Compound; Case; Method; Remark; Result
O vacancy with 2 N in place of 2 O beside it near the interface of orthorhombic Hf0.5Zr0.5O2(100) on amorphous SiO2; 0.3 Å from interface 1, on the orthorhombic Hf0.5Zr0.5O2 side; HISS; "one site in one model; the defect moves or rebonds away from this site; the same calculation in HSE06 missed its lab check"; position of the +6/+5 level above the valence-band top of orthorhombic Hf0.5Zr0.5O2 1.31 eV
O vacancy close to the o-Hf0.5Zr0.5O2(100)/a-Al2O3 heterointerface; z = 1.9 Å into a-Al2O3 (z = 0 at interface 2), bonding neighbors: 3 Al; TASK; "one site in one model; a metastable level in HSE06; not converged with the cell's size; a lower structure may be missing; the same calculation in HSE06 missed its lab check"; position of the +2/+1 level above the valence-band top of orthorhombic Hf0.5Zr0.5O2 4.03 eV